Simulation summary

| Compound | Case | Theory | Remark | Result |
|---|---|---|---|---|
| w-CoO(0001) with a bridging OH density of 5.7 × 10¹⁴ cm⁻² (Co native oxide model) | reaction [C4H9O3P]H* + Ru(EtCp)2 → [C4H9O3P]Ru(EtCp)* + EtCpH (Ru(EtCp)2 = bis(ethylcyclopentadienyl)ruthenium) at a full inhibitor layer of butylphosphonic acid (bound by BuPO3H2 → PC4H10O3* + H*; 2.8 per nm²), in-plane cell area 1.40 nm² | rev-vdW-DF2//r2SCAN+rVV10 | not checked against measurements; this method nearly closes the oxide's gap | energy change of reaction from isolated reactants to adsorbed products 0.21 eV |
| amorphous SiO2 with 4.1×10¹⁴ OH/cm² | reaction C6H6O3P* + H* → PhPO3H2 at a full inhibitor layer of phenylphosphonic acid (bound by PhPO3H2 + OH* → PC6H6O3* + H2O; 3.4 per nm²), in-plane cell area 1.45 nm² | rev-vdW-DF2//r2SCAN+rVV10 | r2SCAN+rVV10 missed its lab check on layers' densities and losses; one patch of a glass that a learned potential made; the slab has a lower form | reaction energy excluding product desorption 2.01 eV; reaction energy ΔE, products fully separated 3.27 eV; reaction energy for desorption of the gaseous product 1.26 eV |
| bare Mo(110) | reaction WCl5 → WCl4* + Cl*, 1.12 nm² cell | optB88-vdW//r2SCAN+rVV10 | not checked against measurements; a structure isn't fully relaxed | reaction energy from the separated reactants to the adsorbed products, with the surface annealed -6.68 eV |
| TiN (100), bare | reaction Hf(OtBu)4 → C16H35HfO4* + H* (by C-H scission, with the H going to the surface's N; Hf(OtBu)4 = tetrakis(tert-butoxo)hafnium), in-plane cell area 1.78 nm² | r2SCAN+rVV10 | not checked against measurements; the product is barely a minimum | energy change of reaction from isolated reactants to adsorbed products -2.42 eV |
| Ru (0001), bare | reaction Ru(tmm)(CO)3 → C7H5O3Ru* + H* (by C-H scission; Ru(tmm)(CO)3 = tricarbonyl(trimethylenemethane)ruthenium) at a full inhibitor layer of acetone (bound by acetone → C3H5O* + ½ H2; 4.4 per nm²), in-plane cell area 1.57 nm² | rev-vdW-DF2//r2SCAN+rVV10 | not checked against measurements; no path to this product was searched; the inhibitors move aside, over an unknown barrier | energy change of reaction from isolated reactants to adsorbed products 0.47 eV |
| amorphous WO3 with 4.1 OH/nm² (model of the native oxide on W) | reaction O-H* + MoO2Cl2 → O-MoO2Cl* + HCl at a full inhibitor layer of 3-hexyne (bound by hexyne + H* → C6H11*; 2.7 per nm²), less one molecule per cell,, in-plane cell area 1.46 nm² | HSE06-D3(BJ)//r2SCAN+rVV10 | not checked against measurements; one patch of a glass that a learned potential made | energy change of reaction from isolated reactants to adsorbed products -0.35 eV; overall energy change of reaction from isolated reactants to isolated products -0.02 eV |
| amorphous HfO2 with 6.7×10¹⁴ OH/cm² | reaction GeCl4 → GeCl3* + Cl*, in-plane cell area 1.19 nm² | optB88-vdW//r2SCAN+rVV10 | not checked against measurements; one patch of a glass that a learned potential made | energy change of reaction from isolated reactants to adsorbed products -1.29 eV |
| a-Si3N4 with an areal density of 4.3 per nm² for NH2 and 4.3 per nm² for NH | reaction [C8H17O3P]H* + Ru(EtCp)2 → [C8H17O3P]Ru(EtCp)* + EtCpH (Ru(EtCp)2 = bis(ethylcyclopentadienyl)ruthenium) at a full inhibitor layer of octylphosphonic acid (bound by OctPO3H2 + NH2* → PC8H18O3* + NH3; 4.3 per nm²), less one molecule per cell,, in-plane cell area 1.16 nm² | rev-vdW-DF2//r2SCAN+rVV10 | not checked against measurements; its edge-sharing tetrahedra may be unusually reactive; one patch of a glass that a learned potential made; the reference layer relaxed to a lower form; the slab has a lower form | energy change of reaction from isolated reactants to adsorbed products 1.19 eV |
| disordered RuO2/Ru(0001) with 3.8 OH nm⁻², a stand-in for ruthenium's native oxide | reaction Ru(tmm)(CO)3 → Ru(tmm)(CO)2* + CO (Ru(tmm)(CO)3 = tricarbonyl(trimethylenemethane)ruthenium) at a full inhibitor layer of 3-hexyne (bound by hexyne → C6H10*; 0.6 per nm²), in-plane cell area 1.57 nm² | rev-vdW-DF2//r2SCAN+rVV10 | not checked against measurements; its electronic state is in doubt; one patch of a glass that a learned potential made | overall energy change of reaction from isolated reactants to isolated products 0.52 eV |
| hydroxylated wurtzite ZnO(0001), with 5.6 bridging OH per nm² | reaction O-H* + Ru(EtCp)2 → O-Ru(EtCp)* + EtCpH (Ru(EtCp)2 = bis(ethylcyclopentadienyl)ruthenium) at a full inhibitor layer of (dimethylamino)trimethylsilane (bound by SiMe3(NMe2) + H* → SiC3H9* + C2H7N; 2.8 per nm²), less one molecule per cell,, 1.44 nm² cell | rev-vdW-DF2//r2SCAN+rVV10 | not checked against measurements; the polar slab has an unscreened field | energy change of reaction from isolated reactants to adsorbed products 1.15 eV |
| bare W2N(001) with the tetragonal β-Mo2N structure | reaction MoO2Cl2 → MoO2Cl* + Cl* at a full inhibitor layer of (dimethylamino)trimethylsilane (bound by SiMe3(NMe2) → SiC5H14N* + ½ H2; 2.0 per nm²), in-plane cell area 1.46 nm² | rev-vdW-DF2//r2SCAN+rVV10 | not checked against measurements; its electronic state is in doubt; the slab has a lower form | energy change of reaction from isolated reactants to adsorbed products -5.22 eV |
| NiSi(010) without adsorbates, in the Pnma convention that takes b as the shortest axis | reaction Hf(NMe2)4 → C8H23HfN4* + H* (by C-H scission; Hf(NMe2)4 = tetrakis(dimethylamido)hafnium), in-plane cell area 1.13 nm² | r2SCAN+rVV10 | not checked against measurements; the slab has a lower form | energy change of reaction from isolated reactants to adsorbed products -2.90 eV |
| Cu (111), bare | reaction Ru(PhEt)(Et-chd) → Ru(PhEt)* + Et-chd* (Ru(PhEt)(Et-chd) = (1-ethyl-1,4-cyclohexadiene)(ethylbenzene)ruthenium) at a full inhibitor layer of acetylacetone (enol) (bound by Hacac → C5H7O2* + ½ H2; 2.7 per nm²), in-plane cell area 1.48 nm² | optB88-vdW//r2SCAN+rVV10 | not checked against measurements; the inhibitors move aside, over an unknown barrier | energy change of reaction from isolated reactants to adsorbed products -0.81 eV |
| Si(100)-(2×1), with one NH2 and one H on each dimer, and every NH2 on the same side of the row | reaction MoO2Cl2 → MoOCl2* + O*, 1.18 nm² cell | HSE06-D3(BJ)//r2SCAN+rVV10 | not checked against measurements; its electronic state is in doubt | reaction energy from the separated reactants to the adsorbed products, with the surface annealed -2.93 eV |
| amorphous Al2O3 with 7.2×10¹⁴ OH/cm² | reaction MoCl5 → MoCl4* + Cl* at a full inhibitor layer of FC6H4NH2 (bound by FC6H4NH2 + OH* → C6H5NF* + H2O; 3.6 per nm²), in-plane cell area 1.11 nm² | rev-vdW-DF2//r2SCAN+rVV10 | not checked against measurements; one patch of a glass that a learned potential made; the slab has a lower form | energy change of reaction from isolated reactants to adsorbed products 0.36 eV |
| W (110), bare | reaction Y(MeCp)3 → C18H20Y* + H* (by C-H scission; Y(MeCp)3 = tris(methylcyclopentadienyl)yttrium), in-plane cell area 1.13 nm² | rev-vdW-DF2//r2SCAN+rVV10 | not checked against measurements | reaction energy from the separated reactants to the adsorbed products, with the surface annealed -4.56 eV |